{"formula": "InGaAlP3", "sg": "P3m1", "case": "(11-20) surface, 6.0 Å film", "xc": "PBE", "mean distance to the nearest neighbour [Å]": 2.392, "distance between the film's outermost nuclei [Å]": 4.710, "shortest distance between two atoms [Å]": 2.340}
{"formula": "rhombohedral GaAlSbBi (11-20)", "sg": "R3m, #160", "case": "9.0 Å film", "xc": "PBE", "mean distance to the nearest neighbour [Å]": 2.712, "distance between the film's outermost nuclei [Å]": 7.542, "shortest distance between two atoms [Å]": 2.684}
{"formula": "Pt2GeSi", "sg": "Pmma", "case": "(100) surface, 9.8 Å film", "xc": "PBEsol", "mean distance to the nearest neighbour [Å]": 2.456, "distance between the film's outermost nuclei [Å]": 7.637, "shortest distance between two atoms [Å]": 2.410}
{"formula": "α-quartz GeO2 (0001)", "sg": "P3121, #152", "case": "9.4 Å film", "xc": "LDA", "mean distance to the nearest neighbour [Å]": 1.749, "distance between the film's outermost nuclei [Å]": 7.319, "shortest distance between two atoms [Å]": 1.730}
{"formula": "rhombohedral Zr3Ta2C5 (100)", "sg": "R-3m, #166", "case": "5.6 Å film", "xc": "PBE", "mean distance to the nearest neighbour [Å]": 2.083, "distance between the film's outermost nuclei [Å]": 4.762, "shortest distance between two atoms [Å]": 1.990}
{"formula": "GaN", "case": "film with its surfaces parallel to the (110) planes, about 8 Å thick, with In for the outermost Ga", "xc": "PBE", "mean distance to the nearest neighbour [Å]": 1.983, "height between the outermost atoms [Å]": 6.871, "distance from a replaced site to the nearest atom of the rest of the film [Å]": 2.073}
{"formula": "hexagonal HfS2", "sg": "P63mc, #186", "case": "2D slab, 4 layers", "xc": "PBE+D3(BJ)", "mean distance to the nearest neighbour [Å]": 2.543, "height between the outermost atoms [Å]": 20.41, "mean spacing of the layers [Å]": 5.830}
{"formula": "NiAg", "case": "(110) film, about 8 Å thick, with Au for the outermost Ag", "xc": "PBEsol", "mean distance to the nearest neighbour [Å]": 2.568, "height between the outermost atoms [Å]": 6.641, "distance from a replaced site to the nearest atom of the rest of the film [Å]": 2.544}
{"formula": "orthorhombic ordered NiGe0.5Si0.5 (110)", "sg": "Pmm2, #25", "case": "4.5 Å film", "xc": "PBEsol", "mean distance to the nearest neighbour [Å]": 2.327, "distance between the film's outermost nuclei [Å]": 2.608, "shortest distance between two atoms [Å]": 2.292}
{"formula": "tetragonal CoFe3 (110)", "sg": "P4/mmm, #123", "case": "4.0 Å film", "xc": "PBEsol", "mean distance to the nearest neighbour [Å]": 2.342, "distance between the film's outermost nuclei [Å]": 1.941, "shortest distance between two atoms [Å]": 2.328}
{"formula": "tetragonal Li2MgZrO4 (100)", "sg": "I-4m2, #119", "case": "4.2 Å film", "xc": "r2SCAN", "mean distance to the nearest neighbour [Å]": 2.046, "distance between the film's outermost nuclei [Å]": 2.392, "shortest distance between two atoms [Å]": 1.948}
{"formula": "YCoC2", "sg": "Amm2", "case": "(010) surface, 9.0 Å film", "xc": "PBE", "mean distance to the nearest neighbour [Å]": 1.798, "distance between the film's outermost nuclei [Å]": 7.914, "shortest distance between two atoms [Å]": 1.336}
{"formula": "elpasolite Rb2KCrF6 (110)", "case": "6.3 Å film", "xc": "PBE", "mean distance to the nearest neighbour [Å]": 2.168, "distance between the film's outermost nuclei [Å]": 5.093, "shortest distance between two atoms [Å]": 1.896}
{"formula": "orthorhombic InGa2As3 (100)", "sg": "Imm2, #44", "case": "4.1 Å film", "xc": "LDA", "mean distance to the nearest neighbour [Å]": 2.421, "distance between the film's outermost nuclei [Å]": 2.569, "shortest distance between two atoms [Å]": 2.386}
{"formula": "trigonal HfZrCN (11-20)", "sg": "P3m1, #156", "case": "4.8 Å film", "xc": "PBEsol", "mean distance to the nearest neighbour [Å]": 2.119, "distance between the film's outermost nuclei [Å]": 3.134, "shortest distance between two atoms [Å]": 2.053}
{"formula": "monoclinic ordered W0.5Mo0.5Si2 (100)", "sg": "C2/m, #12", "case": "3.9 Å film", "xc": "PBE", "mean distance to the nearest neighbour [Å]": 2.513, "distance between the film's outermost nuclei [Å]": 2.473, "shortest distance between two atoms [Å]": 2.473}